Calculated properties

Formula	Symmetry	Case	Theory	Remark	Result
As2 Br2 Mo1 W1	#156	neutral arsenic vacancy (next to 3 Mo), 24-atom cell	rev-vdW-DF2	doubtful	total spin magnetic moment of the cell 0.196 μ_B; maximum local spin moment 0.061 μ_B
LaScO3	P21/m	neutral La vacancy, 30-atom cell	PBEsol	-	total spin magnetic moment of the cell 3 μ_B; maximum local spin moment 0.477 μ_B
Sn<sub>3</sub>Br<sub>2</sub>I<sub>4</sub>	P-3m1, #164	point defect Se<sub>Br</sub>, with 12.5% selenium	r2SCAN	doubtful: the moment doesn't fit the electron count, so bands are partly filled on this k-mesh	total spin magnetic moment of the cell 0.602 μ_B; maximum local spin moment 0.149 μ_B
scheelite-type yttrium orthovanadate	-	neutral vanadium-on-Y antisite, cell size N<sub>atoms</sub> = 24	r2SCAN	-	total spin magnetic moment of the cell 2 μ_B
β-Li3TaO4	C2/c	Ru substituting for Ta, 1 in 4	PBEsol	-	total spin magnetic moment of the cell 3 μ_B
InBiTe	Pnma	Sb substituting for Te, 1 in 8	PBEsol	doubtful	total spin magnetic moment of the cell 0.328 μ_B; maximum local spin moment 0.051 μ_B
vanadium oxydifluoride	Pnn2, #34	point defect Cl<sub>O</sub>, 1 out of 8	PBEsol	-	total spin magnetic moment of the cell 9 μ_B; maximum local spin moment 1.263 μ_B
AlMnF<sub>5</sub>	Cmcm, #63	point defect Fe<sub>Mn</sub>, 1 out of 6	r2SCAN	-	total spin magnetic moment of the cell 29 μ_B; maximum local spin moment 4.372 μ_B
manganese selenide	Pmm2, #25	point defect Ag<sub>Mn</sub> (7-fold site), 1 out of 12	PBEsol	doubtful: the moment doesn't fit the electron count, so bands are partly filled on this k-mesh	total spin magnetic moment of the cell 4.125 μ_B; maximum local spin moment 3.715 μ_B
GdRbTe<sub>4</sub>	P4/nbm, #125	point defect Bi<sub>Te</sub>, 1 out of 16	r2SCAN	doubtful	total spin magnetic moment of the cell 28.56 μ_B; maximum local spin moment 7.115 μ_B
MgBrAt	C2/m, #12	point defect Na<sub>Mg</sub>, 1 out of 12	r²SCAN+D3(BJ)	doubtful: the moment doesn't fit the electron count, so bands are partly filled on this k-mesh	total spin magnetic moment of the cell 0.666 μ_B; maximum local spin moment 0.076 μ_B
ZnCdSe<sub>2</sub>	Pmn2<sub>1</sub>, #31	neutral point defect Vac<sub>Cd</sub>, cell size N<sub>atoms</sub> = 32	r2SCAN	doubtful: the moment doesn't fit the electron count, so bands are partly filled on this k-mesh	total spin magnetic moment of the cell 1.041 μ_B; maximum local spin moment 0.138 μ_B
Mn<sub>2</sub>MgO<sub>8</sub>	-	point defect W<sub>Mn</sub> in a sheet, 1 out of 6	r²SCAN+rVV10	-	total spin magnetic moment of the cell 1 μ_B
CoRh<sub>3</sub>Ti<sub>4</sub>	P4/mmm, #123	point defect Zr<sub>Ti</sub> (13-fold site), 1 out of 16	r2SCAN	doubtful	total spin magnetic moment of the cell 4.568 μ_B
β-CaB₄O₇	-	zinc substitutional on boron (site 2 of 2), 1 in 16	PBEsol	-	total spin magnetic moment of the cell 1 μ_B; maximum local spin moment 0.174 μ_B
beta-PbO2	P42/mnm	Rh substituting for Pb, 1 in 8	MS0	doubtful	total spin magnetic moment of the cell 1.074 μ_B
Rb<sub>5</sub>H<sub>3</sub>Cl<sub>2</sub>	C2/m, #12	neutral point defect Vac<sub>Rb</sub> (12-fold site), cell size N<sub>atoms</sub> = 30	r²SCAN+rVV10	-	total spin magnetic moment of the cell 1 μ_B; maximum local spin moment 0.087 μ_B
zinc-blende BeS	F-43m	Ru substituting for Be, 1 in 27	PBEsol	-	total spin magnetic moment of the cell 2 μ_B; maximum local spin moment 0.971 μ_B
Al<sub>5</sub>As<sub>3</sub>Sb<sub>2</sub>	Cm, #8	point defect Sn<sub>Sb</sub>, 1 out of 6	PBEsol	doubtful: the moment doesn't fit the electron count, so bands are partly filled on this k-mesh	total spin magnetic moment of the cell 0.643 μ_B; maximum local spin moment 0.079 μ_B
ZnTlLiSe<sub>2</sub>	C2/m, #12	neutral point defect Tl<sub>Zn</sub>, cell size N<sub>atoms</sub> = 30	HSE06	doubtful: the k-mesh, or the interpolation on it, may be too coarse	total spin magnetic moment of the cell 0.250 μ_B; maximum local spin moment 0.042 μ_B
Nb<sub>6</sub>Mg<sub>3</sub>O<sub>11</sub>	P-3m1, #164	point defect Br<sub>O</sub> (next to 1 Mg and 3 Nb), 1 out of 22	mTASK	doubtful	total spin magnetic moment of the cell 0.427 μ_B; maximum local spin moment 0.043 μ_B
Mg2SeTe	P4/mmm	Sb substituting for Se, 6.25% Sb	r2SCAN	-	total spin magnetic moment of the cell 1 μ_B; maximum local spin moment 0.381 μ_B
Al<sub>4</sub>PAsSb<sub>2</sub>	R3m, #160	neutral point defect Vac<sub>Al</sub> (next to 1 P and 3 Sb), cell size N<sub>atoms</sub> = 32	LDA	doubtful	total spin magnetic moment of the cell 0.175 μ_B; maximum local spin moment 0.034 μ_B
titanite-type CaGe2O5	C2/c	V substituting for Ca, 1 in 4	r2SCAN	-	total spin magnetic moment of the cell 3 μ_B; maximum local spin moment 2.373 μ_B
CuAu-type copper indium sulfide	-	point defect Pt<sub>In</sub>, 1 out of 8	PBEsol+U	doubtful	total spin magnetic moment of the cell 0.480 μ_B; maximum local spin moment 0.170 μ_B
VTi<sub>2</sub>O<sub>5</sub>	C2/c, #15	point defect Sn<sub>Ti</sub>, 1 out of 8	r²SCAN+rVV10	-	total spin magnetic moment of the cell 12 μ_B; maximum local spin moment 2.012 μ_B
barium tetrafluorobromate	I-4, #82	neutral point defect Vac<sub>Br</sub>, cell size N<sub>atoms</sub> = 44	PBEsol	-	total spin magnetic moment of the cell 3 μ_B; maximum local spin moment 0.561 μ_B
Cs2PdHgBr6	I4/mmm	S substituting for Br (next to 1 Pd), 1 in 24	r2SCAN	-	total spin magnetic moment of the cell 1 μ_B
CsCaAt3	P63/mmc	Ba substituting for Cs, 1 in 6	PBEsol	doubtful	total spin magnetic moment of the cell 0.482 μ_B; maximum local spin moment 0.040 μ_B
MnAt<sub>2</sub>	C2/m, #12	neutral point defect Li<sub>i</sub>, cell size N<sub>atoms</sub> = 36	BEEF-vdW	doubtful	total spin magnetic moment of the cell 0.003 μ_B; maximum local spin moment 4.344 μ_B
BiInNi2O6	R3	neutral O vacancy (next to 2 Ni), 40-atom cell	HSEsol	-	total spin magnetic moment of the cell 10 μ_B; maximum local spin moment 1.642 μ_B
Cs2LiCoC6N6	Fm-3m	neutral C vacancy, 32-atom cell	LDA+U	-	total spin magnetic moment of the cell 2 μ_B; maximum local spin moment 1.181 μ_B